Relaxed structures from a DFT study of interstitial O at the threading edge (a-type) dislocation in AlN (P63mc)

They can include metastable forms and reference structures, such as a clean host or a free molecule. Learned potentials proposed many of the starting structures, and made any amorphous part.

The defect in the perfect supercell (Al336N336O), relaxed in r2SCAN:
673
Lattice="17.088 -18.8346 0 20.1949 18.8346 0 0 0 9.9566" pbc="T T T"
Al 1.581 -0.962 -0.001
Al 35.688 -0.988 0
Al 20.195 15.214 0
Al 17.06 -17.422 0.162
O 16.774 -15.72 0.191
N 18.643 -14.341 1.846
N 15.498 -14.295 1.911
N 21.746 -14.349 1.873
N 10.87 -11.656 1.881
N 23.304 -11.655 1.876
N 13.966 -11.632 1.878
N 17.087 -11.641 1.86
N 20.202 -11.644 1.871
N 9.318 -8.967 1.883
N 12.419 -8.954 1.88
N 15.531 -8.955 1.876
N 18.645 -8.955 1.872
N 21.755 -8.957 1.877
N 24.858 -8.965 1.88
N 7.765 -6.279 1.885
N 10.869 -6.271 1.882
N 13.978 -6.269 1.88
N 17.088 -6.268 1.878
N 20.198 -6.269 1.878
N 23.306 -6.271 1.88
N 26.41 -6.277 1.883
N 29.515 -6.283 1.885
N 6.213 -3.591 1.889
N 9.317 -3.585 1.885
N 12.424 -3.582 1.882
N 15.533 -3.582 1.881
N 18.642 -3.582 1.88
N 21.751 -3.582 1.881
N 24.858 -3.584 1.883
N 27.963 -3.588 1.885
N 31.067 -3.595 1.889
N 1.565 -0.94 1.899
N 4.659 -0.904 1.894
N 7.764 -0.896 1.887
N 10.871 -0.895 1.884
N 13.979 -0.894 1.882
N 17.087 -0.894 1.882
N 20.196 -0.895 1.882
N 23.304 -0.895 1.883
N 26.411 -0.896 1.884
N 29.516 -0.899 1.887
N 32.622 -0.906 1.893
N 35.712 -0.949 1.901
N 3.094 1.78 1.893
N 6.209 1.793 1.885
N 9.316 1.794 1.883
N 12.424 1.794 1.883
N 15.533 1.793 1.883
N 18.641 1.793 1.883
N 21.75 1.793 1.883
N 24.858 1.793 1.884
N 27.965 1.792 1.885
N 31.072 1.792 1.886
N 34.19 1.784 1.892
N 7.765 4.485 1.881
N 10.872 4.483 1.883
N 13.979 4.482 1.884
N 17.087 4.481 1.884
N 20.195 4.481 1.884
N 23.303 4.481 1.884
N 26.411 4.482 1.884
N 29.516 4.484 1.882
N 32.618 4.486 1.873
N 9.321 7.175 1.881
N 12.426 7.171 1.883
N 15.533 7.169 1.885
N 18.641 7.168 1.886
N 21.749 7.168 1.886
N 24.856 7.17 1.885
N 27.962 7.173 1.883
N 10.874 9.864 1.883
N 13.979 9.857 1.885
N 17.087 9.855 1.887
N 20.195 9.855 1.888
N 23.303 9.856 1.887
N 26.409 9.861 1.885
N 15.53 12.541 1.888
N 18.64 12.539 1.891
N 21.749 12.541 1.891
N 24.857 12.546 1.888
N 17.08 15.219 1.894
N 20.194 15.222 1.898
N 23.306 15.225 1.893
N 17.084 -17.214 2.035
Al 17.064 -15.301 2.347
Al 20.189 -15.251 2.459
Al 13.975 -15.243 2.469
Al 12.427 -12.552 2.465
Al 21.748 -12.551 2.462
Al 15.526 -12.519 2.469
Al 18.634 -12.54 2.45
Al 10.873 -9.862 2.47
Al 17.088 -9.851 2.458
Al 20.197 -9.851 2.463
Al 23.303 -9.861 2.467
Al 26.408 -9.866 2.471
Al 13.974 -9.846 2.468
Al 9.32 -7.174 2.473
Al 12.424 -7.165 2.471
Al 15.533 -7.164 2.467
Al 18.642 -7.164 2.465
Al 21.751 -7.165 2.468
Al 24.856 -7.172 2.47
Al 27.961 -7.177 2.473
Al 4.666 -4.498 2.481
Al 7.768 -4.486 2.476
Al 10.872 -4.479 2.473
Al 13.979 -4.477 2.47
Al 17.087 -4.477 2.469
Al 20.196 -4.477 2.469
Al 23.304 -4.479 2.471
Al 26.409 -4.484 2.473
Al 29.513 -4.489 2.476
Al 3.119 -1.822 2.49
Al 6.215 -1.798 2.479
Al 9.319 -1.792 2.475
Al 12.425 -1.79 2.472
Al 15.533 -1.789 2.471
Al 18.641 -1.789 2.471
Al 21.75 -1.79 2.471
Al 24.857 -1.791 2.473
Al 27.962 -1.795 2.475
Al 31.065 -1.8 2.479
Al 34.158 -1.828 2.49
Al 1.586 0.835 2.545
Al 35.688 0.829 2.547
Al 4.66 0.894 2.478
Al 7.764 0.897 2.474
Al 10.871 0.898 2.473
Al 13.979 0.898 2.472
Al 17.087 0.898 2.472
Al 20.196 0.898 2.472
Al 23.304 0.897 2.473
Al 26.411 0.897 2.474
Al 29.518 0.895 2.475
Al 32.623 0.893 2.476
Al 6.211 3.589 2.471
Al 9.318 3.588 2.472
Al 12.425 3.587 2.473
Al 15.533 3.586 2.473
Al 18.641 3.585 2.473
Al 21.75 3.585 2.474
Al 24.858 3.586 2.474
Al 27.965 3.586 2.473
Al 31.07 3.588 2.471
Al 7.767 6.28 2.469
Al 10.872 6.276 2.472
Al 13.979 6.274 2.473
Al 17.087 6.273 2.474
Al 20.195 6.273 2.475
Al 23.303 6.273 2.475
Al 26.411 6.275 2.474
Al 29.517 6.277 2.471
Al 12.425 8.964 2.474
Al 15.532 8.961 2.475
Al 18.641 8.96 2.477
Al 21.749 8.96 2.477
Al 24.857 8.962 2.475
Al 27.963 8.966 2.473
Al 13.976 11.649 2.476
Al 17.085 11.646 2.479
Al 20.195 11.646 2.48
Al 23.304 11.648 2.479
Al 26.411 11.653 2.476
Al 15.525 14.332 2.481
Al 18.637 14.33 2.484
Al 21.751 14.332 2.484
Al 20.193 17.014 2.491
N 17.087 -15.258 4.321
N 18.641 -12.538 4.343
N 13.968 -15.258 4.364
N 20.199 -15.253 4.355
N 12.427 -12.554 4.366
N 21.75 -12.553 4.36
N 15.532 -12.527 4.36
N 10.873 -9.863 4.37
N 13.977 -9.85 4.367
N 17.089 -9.851 4.36
N 20.198 -9.851 4.361
N 23.303 -9.861 4.366
N 26.408 -9.866 4.37
N 9.32 -7.174 4.373
N 12.424 -7.165 4.37
N 15.533 -7.163 4.367
N 18.642 -7.163 4.365
N 21.751 -7.165 4.367
N 24.856 -7.172 4.37
N 27.961 -7.177 4.373
N 4.663 -4.494 4.38
N 7.766 -4.485 4.375
N 10.871 -4.479 4.372
N 13.979 -4.477 4.37
N 17.087 -4.476 4.369
N 20.196 -4.476 4.369
N 23.303 -4.479 4.37
N 26.409 -4.484 4.373
N 29.514 -4.489 4.375
N 3.11 -1.809 4.39
N 6.212 -1.797 4.379
N 9.318 -1.792 4.374
N 12.425 -1.789 4.372
N 15.533 -1.789 4.371
N 18.641 -1.789 4.37
N 21.75 -1.789 4.371
N 24.857 -1.791 4.372
N 27.963 -1.795 4.375
N 31.067 -1.801 4.379
N 34.168 -1.814 4.388
N 1.572 0.871 4.428
N 4.659 0.894 4.38
N 7.764 0.897 4.374
N 10.871 0.899 4.373
N 13.979 0.899 4.372
N 17.087 0.899 4.372
N 20.195 0.899 4.372
N 23.304 0.898 4.373
N 26.411 0.897 4.373
N 29.517 0.894 4.375
N 32.62 0.889 4.378
N 35.705 0.866 4.428
N 6.212 3.588 4.37
N 9.318 3.588 4.371
N 12.425 3.587 4.372
N 15.533 3.587 4.373
N 18.641 3.586 4.373
N 21.749 3.586 4.373
N 24.857 3.586 4.373
N 27.964 3.586 4.373
N 31.069 3.586 4.372
N 7.767 6.279 4.368
N 10.872 6.277 4.371
N 13.979 6.275 4.373
N 17.087 6.274 4.374
N 20.195 6.274 4.375
N 23.303 6.274 4.374
N 26.41 6.275 4.373
N 29.516 6.277 4.371
N 12.425 8.964 4.373
N 15.532 8.962 4.375
N 18.641 8.962 4.376
N 21.749 8.962 4.376
N 24.857 8.964 4.375
N 27.963 8.967 4.373
N 17.086 11.649 4.378
N 20.195 11.649 4.379
N 13.977 11.651 4.376
N 23.303 11.651 4.378
N 26.41 11.654 4.376
N 15.528 14.336 4.38
N 18.639 14.336 4.383
N 21.749 14.337 4.383
N 20.195 17.026 4.391
Al 17.082 -17.048 4.938
Al 15.527 -14.338 4.894
Al 18.64 -14.34 4.899
Al 17.087 -11.645 4.948
Al 20.198 -11.647 4.941
Al 21.746 -14.346 4.952
Al 10.874 -11.657 4.958
Al 23.302 -11.655 4.954
Al 13.976 -11.646 4.954
Al 9.32 -8.968 4.961
Al 12.424 -8.96 4.958
Al 15.533 -8.958 4.953
Al 18.642 -8.957 4.951
Al 21.752 -8.959 4.953
Al 24.856 -8.966 4.958
Al 7.767 -6.28 4.964
Al 10.871 -6.273 4.961
Al 13.979 -6.271 4.958
Al 17.087 -6.27 4.956
Al 20.196 -6.27 4.956
Al 23.304 -6.272 4.958
Al 26.409 -6.277 4.961
Al 29.514 -6.283 4.964
Al 6.214 -3.591 4.967
Al 9.318 -3.586 4.963
Al 12.425 -3.583 4.961
Al 15.533 -3.582 4.959
Al 18.642 -3.582 4.959
Al 21.75 -3.583 4.959
Al 24.857 -3.585 4.961
Al 27.962 -3.589 4.964
Al 31.066 -3.594 4.967
Al 1.555 -0.921 4.995
Al 4.66 -0.9 4.971
Al 7.765 -0.896 4.965
Al 10.871 -0.895 4.962
Al 13.979 -0.894 4.961
Al 17.087 -0.894 4.96
Al 20.195 -0.895 4.961
Al 23.303 -0.895 4.961
Al 26.41 -0.896 4.963
Al 29.516 -0.899 4.965
Al 32.619 -0.903 4.971
Al 35.722 -0.927 4.991
Al 3.112 1.795 4.979
Al 6.212 1.794 4.964
Al 9.318 1.795 4.962
Al 12.425 1.794 4.962
Al 15.533 1.794 4.962
Al 18.641 1.793 4.962
Al 21.75 1.793 4.962
Al 24.858 1.793 4.963
Al 27.964 1.793 4.963
Al 31.069 1.792 4.964
Al 34.164 1.792 4.982
Al 7.765 4.486 4.959
Al 10.872 4.484 4.961
Al 13.979 4.482 4.962
Al 17.087 4.481 4.963
Al 20.195 4.481 4.963
Al 23.304 4.481 4.963
Al 26.411 4.482 4.963
Al 29.517 4.484 4.961
Al 32.622 4.487 4.959
Al 9.32 7.175 4.959
Al 12.426 7.171 4.962
Al 15.533 7.169 4.963
Al 18.641 7.168 4.964
Al 21.749 7.169 4.965
Al 24.857 7.17 4.964
Al 27.964 7.173 4.962
Al 10.873 9.864 4.961
Al 13.979 9.858 4.964
Al 17.086 9.856 4.966
Al 20.195 9.856 4.967
Al 23.303 9.857 4.966
Al 26.41 9.861 4.964
Al 15.531 12.544 4.967
Al 18.64 12.542 4.97
Al 21.749 12.543 4.97
Al 24.857 12.547 4.967
Al 17.082 15.227 4.972
Al 20.194 15.229 4.974
Al 23.304 15.232 4.973
N 15.51 -14.323 6.788
N 18.666 -14.312 6.793
N 17.087 -11.643 6.848
N 20.211 -11.635 6.837
N 17.08 -17.027 6.873
N 21.75 -14.343 6.853
N 10.871 -11.655 6.858
N 23.307 -11.653 6.854
N 13.97 -11.641 6.851
N 9.318 -8.966 6.861
N 12.42 -8.957 6.857
N 15.532 -8.956 6.853
N 18.644 -8.955 6.851
N 21.757 -8.954 6.851
N 24.859 -8.964 6.857
N 7.765 -6.278 6.864
N 10.869 -6.272 6.86
N 13.978 -6.27 6.858
N 17.087 -6.269 6.856
N 20.197 -6.269 6.856
N 23.307 -6.27 6.857
N 26.411 -6.277 6.861
N 29.516 -6.282 6.864
N 6.211 -3.589 6.867
N 9.317 -3.585 6.863
N 12.424 -3.583 6.86
N 15.533 -3.582 6.859
N 18.642 -3.582 6.858
N 21.751 -3.582 6.859
N 24.858 -3.584 6.861
N 27.964 -3.588 6.863
N 31.069 -3.593 6.867
N 1.549 -0.909 6.891
N 4.657 -0.897 6.871
N 7.763 -0.896 6.865
N 10.87 -0.895 6.862
N 13.979 -0.894 6.861
N 17.087 -0.894 6.86
N 20.196 -0.894 6.86
N 23.304 -0.895 6.861
N 26.411 -0.896 6.862
N 29.517 -0.899 6.865
N 32.622 -0.902 6.871
N 35.728 -0.923 6.882
N 3.1 1.799 6.88
N 6.208 1.794 6.864
N 9.316 1.794 6.862
N 12.424 1.794 6.861
N 15.533 1.793 6.861
N 18.641 1.793 6.861
N 21.75 1.793 6.862
N 24.858 1.793 6.862
N 27.965 1.793 6.863
N 31.073 1.791 6.865
N 34.177 1.793 6.881
N 7.766 4.486 6.859
N 10.872 4.483 6.861
N 13.979 4.482 6.862
N 17.087 4.481 6.862
N 20.195 4.481 6.863
N 23.304 4.481 6.863
N 26.411 4.482 6.862
N 29.518 4.484 6.861
N 32.621 4.489 6.859
N 9.322 7.176 6.859
N 12.427 7.172 6.861
N 15.533 7.169 6.863
N 18.641 7.168 6.864
N 21.749 7.169 6.864
N 24.856 7.17 6.863
N 27.962 7.173 6.861
N 10.875 9.864 6.861
N 13.98 9.858 6.863
N 17.087 9.856 6.865
N 20.195 9.856 6.866
N 23.302 9.858 6.865
N 26.409 9.862 6.864
N 15.532 12.544 6.866
N 18.64 12.542 6.869
N 21.749 12.544 6.869
N 24.855 12.549 6.867
N 17.084 15.228 6.87
N 20.194 15.23 6.875
N 23.301 15.235 6.872
Al 17.088 -15.195 7.295
Al 13.99 -15.235 7.436
Al 20.189 -15.232 7.434
Al 12.427 -12.549 7.445
Al 15.525 -12.54 7.436
Al 18.655 -12.521 7.419
Al 21.751 -12.545 7.438
Al 10.873 -9.862 7.448
Al 13.976 -9.851 7.444
Al 23.304 -9.858 7.444
Al 26.409 -9.865 7.449
Al 17.087 -9.849 7.441
Al 20.202 -9.845 7.437
Al 12.424 -7.166 7.448
Al 15.533 -7.164 7.445
Al 18.642 -7.163 7.444
Al 21.752 -7.163 7.445
Al 24.857 -7.171 7.448
Al 13.979 -4.478 7.449
Al 17.087 -4.477 7.447
Al 20.196 -4.477 7.447
Al 23.304 -4.478 7.449
Al 15.533 -1.79 7.449
Al 18.641 -1.789 7.449
Al 21.75 -1.79 7.45
Al 6.212 3.591 7.446
Al 9.318 3.588 7.45
Al 31.073 3.588 7.45
Al 7.768 6.281 7.446
Al 10.873 6.277 7.45
Al 29.517 6.278 7.449
Al 9.32 -7.174 7.451
Al 27.961 -7.177 7.451
Al 4.663 -4.494 7.457
Al 7.767 -4.485 7.454
Al 10.871 -4.48 7.451
Al 26.409 -4.483 7.451
Al 29.514 -4.488 7.454
Al 3.111 -1.806 7.46
Al 6.212 -1.795 7.457
Al 9.318 -1.792 7.452
Al 12.425 -1.79 7.451
Al 24.857 -1.791 7.451
Al 27.963 -1.794 7.453
Al 31.067 -1.799 7.457
Al 34.166 -1.815 7.459
Al 1.542 0.897 7.458
Al 4.655 0.898 7.461
Al 7.763 0.898 7.453
Al 10.871 0.898 7.451
Al 13.979 0.898 7.451
Al 17.087 0.898 7.45
Al 20.196 0.898 7.451
Al 23.304 0.898 7.451
Al 26.412 0.897 7.452
Al 29.519 0.896 7.454
Al 32.624 0.895 7.464
Al 35.727 0.879 7.457
Al 12.425 3.587 7.451
Al 15.533 3.586 7.451
Al 18.641 3.586 7.452
Al 21.75 3.586 7.452
Al 24.858 3.586 7.452
Al 27.966 3.586 7.452
Al 13.979 6.274 7.452
Al 17.087 6.273 7.453
Al 20.195 6.273 7.453
Al 23.304 6.274 7.453
Al 26.411 6.275 7.452
Al 12.425 8.964 7.451
Al 15.532 8.961 7.454
Al 18.641 8.96 7.455
Al 21.749 8.961 7.455
Al 24.857 8.963 7.454
Al 27.963 8.966 7.451
Al 17.085 11.648 7.456
Al 20.195 11.647 7.457
Al 23.304 11.649 7.456
Al 13.977 11.651 7.454
Al 26.41 11.654 7.454
Al 15.528 14.336 7.457
Al 18.638 14.334 7.461
Al 21.75 14.335 7.461
Al 20.192 17.02 7.472
N 17.178 -14.75 9.111
N 14.005 -15.239 9.338
N 20.205 -15.24 9.34
N 12.423 -12.548 9.346
N 15.497 -12.482 9.338
N 21.758 -12.545 9.341
N 18.692 -12.446 9.317
N 10.871 -9.861 9.348
N 23.307 -9.857 9.345
N 26.41 -9.866 9.348
N 13.968 -9.831 9.342
N 17.087 -9.833 9.338
N 20.213 -9.821 9.337
N 12.422 -7.159 9.347
N 15.532 -7.157 9.345
N 18.643 -7.156 9.343
N 21.756 -7.155 9.344
N 24.858 -7.17 9.348
N 13.978 -4.474 9.348
N 17.087 -4.473 9.347
N 20.196 -4.473 9.347
N 23.305 -4.476 9.348
N 15.533 -1.788 9.349
N 18.642 -1.787 9.349
N 21.75 -1.788 9.349
N 6.218 3.587 9.346
N 9.32 3.587 9.349
N 31.076 3.586 9.349
N 7.77 6.279 9.346
N 10.873 6.276 9.349
N 29.515 6.277 9.349
N 9.319 -7.173 9.351
N 27.961 -7.177 9.351
N 4.667 -4.498 9.356
N 7.767 -4.485 9.354
N 10.871 -4.477 9.35
N 26.409 -4.483 9.351
N 29.512 -4.489 9.354
N 3.125 -1.823 9.358
N 6.214 -1.796 9.357
N 9.318 -1.791 9.352
N 12.425 -1.789 9.35
N 24.857 -1.79 9.351
N 27.962 -1.795 9.353
N 31.065 -1.801 9.357
N 34.145 -1.844 9.357
N 1.558 0.846 9.368
N 35.695 0.782 9.355
N 4.65 0.896 9.361
N 7.762 0.897 9.353
N 10.87 0.899 9.351
N 13.979 0.899 9.35
N 17.087 0.899 9.35
N 20.196 0.899 9.35
N 23.304 0.899 9.351
N 26.412 0.897 9.352
N 29.52 0.895 9.354
N 32.631 0.893 9.363
N 12.426 3.587 9.35
N 15.533 3.587 9.351
N 18.641 3.586 9.351
N 21.75 3.586 9.351
N 24.858 3.586 9.351
N 27.966 3.586 9.351
N 13.979 6.275 9.351
N 17.087 6.274 9.352
N 20.195 6.274 9.353
N 23.303 6.274 9.352
N 26.41 6.275 9.351
N 12.425 8.964 9.351
N 15.532 8.961 9.353
N 18.641 8.961 9.354
N 21.749 8.961 9.354
N 24.857 8.963 9.353
N 27.963 8.966 9.351
N 13.975 11.648 9.353
N 17.084 11.647 9.356
N 20.195 11.647 9.357
N 23.304 11.649 9.356
N 26.411 11.653 9.353
N 15.522 14.327 9.356
N 18.637 14.33 9.361
N 21.752 14.332 9.361
N 20.195 17.009 9.375
Al 21.765 -14.342 9.931
Al 18.752 -14.208 9.919
Al 10.871 -11.656 9.937
Al 23.311 -11.651 9.933
Al 13.959 -11.618 9.936
Al 17.085 -11.629 9.914
Al 20.23 -11.599 9.929
Al 9.319 -8.967 9.94
Al 12.418 -8.95 9.937
Al 15.53 -8.951 9.931
Al 24.86 -8.964 9.937
Al 18.645 -8.949 9.928
Al 21.762 -8.944 9.934
Al 7.767 -6.28 9.942
Al 10.869 -6.27 9.939
Al 13.977 -6.268 9.936
Al 17.087 -6.266 9.934
Al 20.198 -6.266 9.934
Al 23.308 -6.267 9.937
Al 26.41 -6.276 9.939
Al 29.514 -6.283 9.942
Al 6.215 -3.592 9.945
Al 9.318 -3.585 9.942
Al 12.425 -3.582 9.939
Al 15.533 -3.581 9.937
Al 18.642 -3.581 9.937
Al 21.75 -3.581 9.938
Al 24.858 -3.583 9.94
Al 27.962 -3.588 9.942
Al 31.065 -3.595 9.945
Al 4.664 -0.902 9.95
Al 7.766 -0.896 9.943
Al 10.872 -0.895 9.941
Al 13.979 -0.894 9.939
Al 17.087 -0.894 9.939
Al 20.196 -0.894 9.939
Al 23.304 -0.895 9.94
Al 26.411 -0.896 9.941
Al 29.515 -0.898 9.944
Al 32.617 -0.906 9.949
Al 6.209 1.794 9.941
Al 9.317 1.794 9.94
Al 12.425 1.794 9.94
Al 15.533 1.794 9.94
Al 18.642 1.794 9.94
Al 21.75 1.793 9.94
Al 24.858 1.793 9.941
Al 27.966 1.793 9.941
Al 31.075 1.793 9.943
Al 34.199 1.79 9.945
Al 7.77 4.486 9.937
Al 10.873 4.483 9.939
Al 13.979 4.482 9.94
Al 17.087 4.481 9.941
Al 20.196 4.481 9.941
Al 23.304 4.481 9.941
Al 26.412 4.482 9.941
Al 29.521 4.484 9.939
Al 32.631 4.488 9.929
Al 9.322 7.176 9.938
Al 12.426 7.171 9.94
Al 15.533 7.169 9.942
Al 18.641 7.168 9.943
Al 21.749 7.168 9.943
Al 24.857 7.17 9.942
Al 27.963 7.173 9.94
Al 10.874 9.864 9.94
Al 13.978 9.857 9.942
Al 17.086 9.854 9.944
Al 20.195 9.854 9.945
Al 23.303 9.856 9.944
Al 26.41 9.86 9.942
Al 15.528 12.538 9.946
Al 18.639 12.537 9.948
Al 21.75 12.539 9.948
Al 24.859 12.544 9.945
Al 15.511 -14.271 9.955
Al 3.093 1.796 9.95
Al 17.072 15.209 9.951
Al 23.311 15.221 9.951
